Compound; Space group; Theory; Fraction of hole scattering due to polar phonons in the pure crystal at 900 K [%]; Best-to-worst-axis S²σ ratio at 900 K from AMSET, at the hole concentration that maximises the best-axis S²σ; Maximum p-type power factor along the best axis at 900 K from AMSET [μW/(cm K²)]; Electrical conductivity σ computed with AMSET for 10¹⁹ cm⁻³ hole doping at 900 K [S/cm]; AMSET carrier mobility at a p-type doping level of 10¹⁹ cm⁻³ and T = 900 K [cm²/(V s)]
NbBr2Cl2; Immm; AMSET without the carriers' screening of phonons (r²SCAN's bands fitted to HSE06's, with spin-orbit coupling); 81; 20.2; 0.2; 0.00; 0.0
wurtzite-derived MoZn3N4; -; AMSET without the carriers' screening of phonons (r²SCAN's bands fitted to HSE06's, with spin-orbit coupling); 98; 1.9; 5.1; 3; 2